{"formula": "Hf₂IrAl₃", "sg": "#194", "xc": "r²SCAN", "volume [Å³/atom]": 16.5}
{"formula": "Zr₄Ni₈AlGaSb₂", "sg": "#12", "xc": "r²SCAN", "volume [Å³/atom]": 15.1}
{"formula": "Na₂LiTeF", "sg": "#123", "xc": "HSE06", "volume [Å³/atom]": 18.8}
{"formula": "HfZrPd₂Ge₂", "sg": "#31", "xc": "r²SCAN+D3(BJ)+SOC", "volume [Å³/atom]": 16.7}
{"formula": "GaAlSbP", "sg": "#6", "xc": "PBEsol", "volume [Å³/atom]": 24.3}
{"formula": "Nb₅Pt", "sg": "#65", "xc": "PBEsol", "volume [Å³/atom]": 16.9}
{"formula": "VRu₃", "sg": "#194", "xc": "PBEsol", "volume [Å³/atom]": 13.2}
{"formula": "Ru₂Ir₃Zn", "sg": "#123", "xc": "r²SCAN+SOC", "volume [Å³/atom]": 13.9}